With DFT (r2SCAN), we obtain for Cu2HfS2Se (space group C2/m) a formation energy of -0.98 eV/atom. With MACE-MPA-0 (machine-learned potential), we obtain for Ag2BrCl (space group Fmm2) a formation energy of -0.51 eV/atom. With DFT (PBEsol), we obtain for RuCu (space group P-6m2) a formation energy of 0.34 eV/atom. Calculations on BiCaO6Sb (space group P312) with DFT (PBEsol) yield a formation energy of -1.70 eV/atom. Calculations on HgSTe3Zn3 (space group P3m1) with DFT (r2SCAN) yield a formation energy of -0.49 eV/atom. With DFT (r2SCAN), we obtain for NbO5V (space group P21/m) a formation energy of -2.66 eV/atom. Calculations on HfS5TeZr2 (space group P1) with PET-OMat-S+D3(BJ) (machine-learned potential) yield a formation energy of -1.53 eV/atom. With BEEF-vdW, we obtain for BaSb2Zn2 (space group P4/nmm) (remark: doubtful: it includes the strain energy of another functional's geometry) a formation energy of -0.46 eV/atom. Calculations on FO3SeY (space group P21/c) with rSCAN (remark: doubtful: it includes the strain energy of another functional's geometry) yield a formation energy of -2.64 eV/atom. Calculations on Ga2Mg (space group I4/mmm) with GAM yield a formation energy of -0.17 eV/atom. Experiment gives Ga2Mg (phase not stated) a formation enthalpy of -34.2 kJ/mol (referred to solid Mg and solid Ga). Calculations on TaNb8 (space group I4/mmm) with hybrid DFT (HSE06) (remark: doubtful: it includes the strain energy of another functional's geometry) yield a formation energy of 0.00 eV/atom. Calculations on Ba2CaGe6Ni3Sn3 (space group Fmm2) with DFT (r2SCAN) yield a formation energy of -0.41 eV/atom. Calculations on RuYZn2 (space group I4/mmm) with OFR2 (remark: doubtful: it includes the strain energy of another functional's geometry) yield a formation energy of -0.27 eV/atom. Calculations on S2Se3TeZn6 (space group P1) with vdW-DF-cx (remark: doubtful: it includes the strain energy of another functional's geometry) yield a formation energy of -0.64 eV/atom. Calculations on MgPb5S2Se3Te (space group I4mm) with DFT (PBEsol) yield a formation energy of -0.57 eV/atom. Calculations on Th4CuAg3As4O4 (space group I-42m) with MACE-MPA-0 (machine-learned potential) yield a formation energy of -1.95 eV/atom.